Calculated properties

An O atom (bonded to 2 Ga and 1 Zn; 3.62 Å from the defect) at interstitial H (charge +1; as a hydroxyl; nearest metals Ga at 2.3 Å, Zn at 2.5 Å, Zn at 2.9 Å, In at 3.0 Å and In at 3.1 Å) in amorphous InGaZnO_x (In/Ga/Zn molar ratio 2/2/1) was studied in HSE06 on r2SCAN geometries (remark: such values missed their lab check; a learned potential made the glass), where its oxygen-17 quadrupolar coupling C_Q equals 5.68 MHz.

Within r²SCAN, an O atom (bonded to 2 In, 1 Ga and 1 Zn; 3.59 Å from the defect) at an O vacancy (charge +2; the missing O was bonded to 2 In and 1 Zn; nearest metals Zn at 2.8 Å, In at 2.9 Å, Zn at 3.2 Å, In at 3.3 Å and Ga at 3.6 Å) in low-density a-InGaZnO4 (ρ = 5.53 g/cm³) (remark: such values missed their lab check; a learned potential made the glass) is found to have an oxygen-17 quadrupolar coupling C_Q of -2.67 MHz and an electric-field-gradient (EFG) asymmetry η of 0.76.